With GGA-PBEsol, we obtain for interstitial C at the coincidence interface of tetragonal MoSi2(110) with Ti-terminated TiN(111) (one solute atom per 0.71 nm², matched at 4:9 surface cells, rotated by 0.1°, TiN strained by 0.9% and 0.6%) (remark: not checked against measurements; an idealized interface, with no sites tried inside the TiN) a segregation energy from an interstitial site in bulk MoSi2 (negative if bound) (most stable site) of -3.51 eV.